DFT results

| Compound | Case | Functional | Remark | Result |
|---|---|---|---|---|
| clean W(110) surface | reaction WCl5 → WCl4* + Cl* at a full inhibitor layer of bis(dimethylamino)dimethylsilane (bound by SiMe2(NMe2)2 → SiC4H12N* + C2H6N*; 1.3 per nm²), 1.48 nm² supercell, gas pressure 10 Pa | transition-state theory on rev-vdW-DF2//r2SCAN+rVV10 | not checked against measurements; from a constrained structure, not a true saddle; the rate leaves out the wait in a deeper state, so may be far too fast; the top may be a constrained point on the way into the layer; with estimated vibrations | log10(k_−1/s⁻¹) for the reverse step at 400 °C -5.8; base-10 logarithm of the reactive sticking coefficient, 400 °C 0.0 |
| OH-terminated amorphous HfO2 (6.7 OH nm⁻²) | reaction O-H* + HfCp(NMe2)3 → O-Hf(C5H5)(NMe2)2* + HNMe2 (HfCp(NMe2)3 = (cyclopentadienyl)tris(dimethylamido)hafnium), 1.19 nm² supercell, gas pressure 10 Pa | transition-state theory on r2SCAN+rVV10 | this method missed its lab check on sticking probabilities; a lower path may exist; one patch of a glass that a learned potential made | log10(k_−1/s⁻¹) for the reverse step at 250 °C 8.1; base-10 logarithm of the reactive sticking coefficient, 250 °C 0.0 |
| OH-terminated amorphous Ta2O5 (4.7 OH nm⁻²) | reaction O-H* + HfCpCl3 → O-Hf(C5H5)Cl2* + HCl (HfCpCl3 = trichloro(cyclopentadienyl)hafnium), 1.27 nm² supercell, gas pressure 10 Pa | transition-state theory on optB88-vdW//r2SCAN+rVV10 | r2SCAN+rVV10 missed its lab check on sticking probabilities; one patch of a glass that a learned potential made; other bonds change too; the slab has a lower form; with estimated vibrations | log10(k_−1/s⁻¹) for the reverse step at 250 °C 9.7; base-10 logarithm of the reactive sticking coefficient, 250 °C 0.0 |
| amorphous Si3N4 with 4.3 NH2 and 4.3 NH per nm² | reaction N-H* + SiH3Cl → N-SiH3* + HCl, 1.16 nm² cell, gas at 10 Pa | transition-state theory on ωB97M-V//r2SCAN+rVV10 | r2SCAN+rVV10 missed its lab check on sticking probabilities; its edge-sharing tetrahedra may be unusually reactive; one patch of a glass that a learned potential made; the adsorbed by-product has given its proton to another atom; the slab has a lower form | log10(k_−1/s⁻¹) for the reverse step at 250 °C 6.4 |
| clean Ru(0001) surface | reaction Ru(dmpd)2 → C14H21Ru* + H* (by C-H scission; Ru(dmpd)2 = bis(2,4-dimethylpentadienyl)ruthenium) at a full inhibitor layer of acetic acid (bound by AcOH → C2H3O2* + ½ H2; 7.6 per nm²), less one molecule per cell,, 1.57 nm² supercell, gas pressure 10 Pa | transition-state theory on optB88-vdW//r2SCAN+rVV10 | not checked against measurements; a product has no bond to the surface, and might desorb; with estimated vibrations | log10(k_−1/s⁻¹) for the reverse step at 250 °C 3.2 |
| amorphous WO3 with 4.1 OH/nm² (model of the native oxide on W) | reaction MoCl5 → MoCl4* + Cl* at a full inhibitor layer of (dimethylamino)trimethylsilane (bound by SiMe3(NMe2) + H* → SiC3H9* + C2H7N; 2.7 per nm²), 1.46 nm² supercell, gas pressure 10 Pa | transition-state theory on r2SCAN+rVV10 | not checked against measurements; a higher saddle may lie on the way; a surface atom is drawn up, over an unknown barrier; an unconfirmed saddle; one patch of a glass that a learned potential made; with estimated vibrations | log10(k_−1/s⁻¹) for the reverse step at 400 °C 5.1 |
| clean Mo(110) surface | reaction MoOCl4 → MoCl4* + O* at a full inhibitor layer of butanethiol (bound by BuSH → C4H9S* + ½ H2; 5.9 per nm²), 1.54 nm² supercell, gas pressure 10 Pa | transition-state theory on rev-vdW-DF2//r2SCAN+rVV10 | not checked against measurements; each molecule is taken to wait as the bound ion; from a constrained structure, not a true saddle; the inhibitors move aside, over an unknown barrier; the top may be a constrained point on the way into the layer; with estimated vibrations | log10(k_−1/s⁻¹) for the reverse step at 400 °C 2.5 |
| clean Cu(110) surface | reaction Hf(NMe2)4 → C8H23HfN4* + H* (by C-H scission; Hf(NMe2)4 = tetrakis(dimethylamido)hafnium) at a full inhibitor layer of butanethiol (bound by BuSH → C4H9S* + ½ H2; 5.6 per nm²), less one molecule per cell,, 1.08 nm² supercell, gas pressure 10 Pa | transition-state theory on rev-vdW-DF2//r2SCAN+rVV10 | not checked against measurements; a product has no bond to the surface, and might desorb; the inhibitors move aside, over an unknown barrier; with estimated vibrations | log10(k_−1/s⁻¹) for the reverse step at 250 °C 9.6 |
| OH-terminated amorphous Al2O3 (7.2 OH nm⁻²) | reaction O-H* + GeH4 → O-GeH3* + H2, 1.11 nm² supercell, gas pressure 10 Pa | transition-state theory on rev-vdW-DF2//r2SCAN+rVV10 | this method missed its lab check on sticking probabilities; a higher saddle may lie on the way; a lower path may exist; one patch of a glass that a learned potential made; other bonds change too; the slab has a lower form | log10(k_−1/s⁻¹) for the reverse step at 250 °C -5.2; base-10 logarithm of the reactive sticking coefficient, 250 °C -16.4 |
| native oxide of Co metal (wurtzite CoO(0001) model, 5.7 bridging OH groups per nm²) | reaction [C4H9S]* + MoCl5 → Cl* + [C4H9S]MoCl4 at a full inhibitor layer of butanethiol (bound by BuSH + OH* → C4H9S* + H2O; 5.7 per nm²), 1.40 nm² supercell, gas pressure 10 Pa | transition-state theory on rev-vdW-DF2//r2SCAN+rVV10 | not checked against measurements; a higher saddle may lie on the way; from a constrained structure, not a true saddle; in the adsorbed product the ligand only bridges to the surface; its electronic state is in doubt; other bonds change too; this method nearly closes the oxide's gap; with estimated vibrations | log10(k_−1/s⁻¹) for the reverse step at 400 °C 10.1 |
| OH-terminated amorphous SiO2 (4.1 OH nm⁻²) | reaction O-H* + GeCl4 → O-GeCl3* + HCl, 1.45 nm² supercell, gas pressure 10 Pa | transition-state theory on r2SCAN+rVV10 | this method missed its lab check on sticking probabilities; a higher saddle may lie on the way; one patch of a glass that a learned potential made; the slab has a lower form | log10(k_−1/s⁻¹) for the reverse step at 250 °C 5.9; base-10 logarithm of the reactive sticking coefficient, 250 °C -8.1 |
| bare C54-TiSi2(001) | reaction Ru(chd)(CO)3 → C9H7O3Ru* + H* (by C-H scission; Ru(chd)(CO)3 = tricarbonyl(1,3-cyclohexadiene)ruthenium), 1.57 nm² cell, gas at 10 Pa | transition-state theory on r2SCAN+rVV10 | this method missed its lab check on sticking probabilities; the product is barely a minimum; the slab has a lower form; with estimated vibrations | log10(k_−1/s⁻¹) for the reverse step at 250 °C 10.9 |
| amorphous MoO3 with an OH density of 4.1 nm⁻², as a model of native Mo oxide | reaction O-H* + Hf(NMe2)4 → O-Hf(NMe2)3* + HNMe2 (Hf(NMe2)4 = tetrakis(dimethylamido)hafnium) at a full inhibitor layer of acetic acid (bound by AcOH + OH* → C2H3O2* + H2O; 4.1 per nm²), less one molecule per cell,, 1.46 nm² supercell, gas pressure 10 Pa | transition-state theory on r2SCAN+rVV10 | not checked against measurements; a structure isn't fully relaxed; from a constrained structure, not a true saddle; one patch of a glass that a learned potential made; the reference layer relaxed to a lower form; the true top may be higher; with estimated vibrations | log10(k_−1/s⁻¹) for the reverse step at 250 °C 2.1; base-10 logarithm of the reactive sticking coefficient, 250 °C 0.0 |
| TiN(100) (clean surface) | reaction MoCl5 → MoCl4* + Cl* at a full inhibitor layer of pyrrole (bound by pyrrole → C4H4N* + ½ H2; 3.9 per nm²), less one molecule per cell,, 1.78 nm² supercell, gas pressure 10 Pa | transition-state theory on r2SCAN+rVV10 | not checked against measurements; from a constrained structure, not a true saddle; the inhibitors move aside, over an unknown barrier; with estimated vibrations | log10(k_−1/s⁻¹) for the reverse step at 400 °C 10.2; log10 of forward reaction events per site per second at 400 °C, disregarding the reverse reaction 4.1 |
| amorphous RuO2 film on Ru(0001) bearing 3.8 OH/nm² (model of the native oxide on Ru) | reaction O-H* + HfCl4 → O-HfCl3* + HCl, 1.57 nm² supercell, gas pressure 10 Pa | transition-state theory on rev-vdW-DF2//r2SCAN+rVV10 | this method missed its lab check on sticking probabilities; a structure isn't fully relaxed; its electronic state is in doubt; one patch of a glass that a learned potential made; with estimated vibrations | log10(k_−1/s⁻¹) for the reverse step at 250 °C 12.7; base-10 logarithm of the reactive sticking coefficient, 250 °C -0.3 |
| clean Pt(111) surface | reaction Hf(NMe2)4 → C8H23HfN4* + H* (by C-H scission; Hf(NMe2)4 = tetrakis(dimethylamido)hafnium) at a full inhibitor layer of ethanol (bound by EtOH → C2H5O* + ½ H2; 4.2 per nm²), 1.67 nm² supercell, gas pressure 10 Pa | transition-state theory on optB88-vdW//r2SCAN+rVV10 | not checked against measurements; from a constrained structure, not a true saddle; the reference layer relaxed to a lower form; with estimated vibrations | log10(k_−1/s⁻¹) for the reverse step at 250 °C 8.8; base-10 logarithm of the reactive sticking coefficient, 250 °C -1.7 |